Computed values

- CuAu-I ordered InGaAs2 (P-4m2), Ga on As's site, net spin 0 μB at charge 0 and 1 μB at charge -1: DD-r2SCAN (remark: such values missed their lab check) vertical photoionization energy for electron emission from charge state -1 0.30 eV, E$_{em}$ for hole capture at q = -1 (vertical, if radiative) 0.35 eV
- the gas-phase silylation Zn(C2H5)2 + Si2H6 → Zn(C2H5)(SiH3) + SiH3CH2CH3: transition-state theory with Eckart tunneling on r2SCAN-D4//ωB97X-D3(BJ) (remark: not checked against measurements) base-10 logarithm of the limiting high-pressure rate constant k$_{∞}$ in cm³ molecule⁻¹ s⁻¹ at 100 °C -31.5, base-10 logarithm of the limiting high-pressure rate constant k$_{∞}$ in cm³ molecule⁻¹ s⁻¹ at 200 °C -28.0, base-10 logarithm of the limiting high-pressure rate constant k$_{∞}$ in cm³ molecule⁻¹ s⁻¹ at 300 °C -25.7, base-10 logarithm of the limiting high-pressure rate constant k$_{∞}$ in cm³ molecule⁻¹ s⁻¹ at 400 °C -24.0
- CO on 2×1-reconstructed Si$_{0.5}$Ge$_{0.5}$(100) with both atoms of each dimer capped by one Cl, coverage 0.82 per nm², intact: r2SCAN+rVV10 (remark: one random arrangement of the alloy) total Bader charge summed over the adsorbate atoms, net of nuclear charge 0.00 e, vacuum energy level shift on adsorption -0.01 eV
- aqueous conversion of [Ca(C6H4O2)(H2O)6] (capped octahedral, singlet, ligand bound by 1 phenolic O) to [Ca(C6H4O2)(H2O)7] (square antiprismatic, singlet, ligand bound by 1 phenolic O), balanced by liquid water; ligand, in any protonation state: catecholate: LC-ωPBE-D3(BJ)/SMD//B3LYP-D4 with no outer waters (remark: not checked against measurements) Gibbs energy change under standard-state conditions at 25 °C 8.9 kJ mol⁻¹
- aqueous [CeF(OH)(H$_{2}$O)$_{6}$]²⁺ ion, square antiprismatic, singlet: B3LYP-D4/C-PCM with 12 explicit outer waters average Ce–F bond length 2.115 Å, average Ce–OH bond length 2.098 Å, mean Ce–O(H2O) bond length 2.542 Å, no. of H-bonds donated to outer H₂O 12, number of HOH···solute hydrogen bonds from the outer waters 2
- Cl on O's site in amorphous Ga2O3, at an O site originally bonded to Ga at 1.81 Å, Ga at 1.87 Å, Ga at 1.92 Å: HSE06 (relaxed in HSE06) (remark: a learned potential made the glass; not checked against measurements; one site in one model) (+1/-1) level's depth below the conduction band minimum 0.07 eV
- gas-phase dissociative electron attachment e⁻ + SiI(NMe2)3 → Si(NMe2)3⁻ + I: ωB97M-V//ωB97X-D3(BJ) (remark: not checked against measurements) 0 K thermochemical limit for the reaction 2.48 eV
- ZrO2 (P42/nmc), Se on O's site: DD-RSH-CAM (remark: an unsure finite-size correction) (+6/+2) level relative to the valence band maximum 3.00 eV, (+6/+2) level's depth below the conduction band minimum 3.67 eV
- breakup of the free Al(SiH$_{3}$)Cl⁻ ion into separated AlCl and SiH$_{3}$⁻ fragments: ωB97M-V//ωB97X-D3(BJ) (remark: not checked against measurements) 0 K dissociation energy 1.38 eV
- H elimination from adsorbed cyclo[C(CHCH$_{3}$)CHCHCHCH] to adsorbed cyclo[C(CCH$_{3}$)CHCHCHCH] plus adsorbed H on the Si-terminated CoSi$_{2}$(111) surface: rev-vdW-DF2 (remark: this method missed its lab check) activation energy (E$_{a}$) relative to the adsorbed reactant state 0.79 eV, E$_{TS}$ relative to the gas-phase reactant -0.88 eV
- boron carbide (Cm, #8), $\mathrm{Cr_{i}}$ defect: hybrid DFT (HSE06) d$_{min}$(Cr–C), q = +3 2.02 Å, d$_{min}$(Cr–C), q = +2 2.03 Å, d$_{min}$(Cr–B), q = +1 2.05 Å, d$_{min}$(Cr–B), q = 0 1.86 Å, d$_{min}$(Cr–B), q = -1 1.89 Å, d$_{min}$(Cr–B), q = -2 1.90 Å
- Nb(110) with 3.3×10¹⁴ cm⁻² Br adsorbed on the terrace, etch step *NbBr3 + *Br → NbBr4(g) (the Nb is an adatom, and takes Br from the terrace), 1.23 nm² cell: RPBE//r2SCAN+rVV10 (remark: not checked against measurements; a higher saddle may lie on the way; other bonds change too; the open-shell product is less sure) overall activation barrier including product desorption (maximum energy increase from any state to a subsequent one) 3.30 eV
- hydroxylated (0001) surface of wurtzite ZnO with 5.6 bridging OH groups per nm², surface Zn atom (bonded to 4 O, and to O of the adsorbate; 1.1 Å below the adsorbate-free surface's top heavy atom) beside the adsorbed product of the step OH* + CF3COOH → O2CCF3* + H2O, coverage 0.92 per nm²: r2SCAN on r2SCAN+rVV10 geometries (remark: the slab has an unscreened polarization field; the product may have lower forms) ground-state partial charge on Zn from Bader analysis 1.34 e, final-state Bader charge of Zn, including the core-hole charge 1.92 e
- O vacancy with added F near the interface of La-doped HfO2/SiO2 on Si(001), 0.2 Å into the amorphous HfO2 from interface 2, the first interface of SiO2 with HfO2: DFT (r2SCAN) (remark: one site in one model; includes a wider rearrangement of the stack; a lower structure may be missing; not checked against measurements) passivation reaction energy ΔE$_{r}$ (products minus reactants, F$_{2}$ molecules as the atom reservoir, E$_{F}$ at mid-gap of Si) -4.17 eV, passivation energy with HF, releasing 1/2 H$_{2}$ (negative if exothermic, Fermi level at Si midgap) -1.35 eV
- slab model of the tetragonal HfO$_{2}$ (001) surface (P42/nmc, free-standing, 8 cation layers), indexed on a 3.6 × 3.6 × 5.2 Å cell, with 2 H2O taken up on each face per 25 Å² cell: r2SCAN+rVV10 (remark: this method missed its lab check; it may have no barrier to the lower form; only metastable) surface energy per unit area (mean of both faces, relative to the crystal and free H2O at 0 K) 0.2 J/m2, [E(slab + n H$_{2}$O) − E(bare slab) − n E(H$_{2}$O)]/n -1.255 eV
- clean TiN(100) surface, reaction MoF6 → MoF5* + F* at a full inhibitor layer of butylphosphonic acid (bound by BuPO3H2 → PC4H10O3* + ½ H2; 5.6 per nm²), 1.78 nm² cell: optB88-vdW//r2SCAN+rVV10 (remark: not checked against measurements; from a constrained structure, not a true saddle; its electronic state is in doubt) apparent activation energy relative to the separated reactants 5.47 eV, ΔE‡ shift of the TS level by the inhibitor (inhibited − uninhibited, best site on each) 9.43 eV